{"compound": "bixbyite In2O3", "space_group": "Ia-3", "system": "complex of a vacancy on the In sublattice and F at the O position (V_In–F_O), charge -1, spin 1/2, on the In site with 6 O at a mean 2.19 Å, about C1 symmetry, nucleus: In with 6 O at 2.13 to 2.26 Å, 4.76 Å from the atom with the most spin", "method": "r²SCAN on HSE06 geometries", "remark": "this charge is never the stable one", "quadrupole coupling eQVzz/h of ¹¹⁵In [MHz]": -85.9, "net spin on the atom (in its Voronoi cell) [electrons]": 0.001}
{"compound": "monoclinic InGaZnO4", "space_group": "P2/m", "system": "complex of a vacancy on the Ga sublattice and Sn at the Ga position (V_Ga–Sn_Ga), Ga and Zn ordered in rows, charge -1, spin 1/2, about C1 symmetry, nucleus: In with 6 O at 2.09 to 2.25 Å, 4.81 Å from the atom with the most spin", "method": "HSE06", "remark": "this charge is never the stable one", "quadrupole coupling eQVzz/h of ¹¹⁵In [MHz]": 198, "field-gradient asymmetry η": 0.60, "net spin on the atom (in its Voronoi cell) [electrons]": 0.000}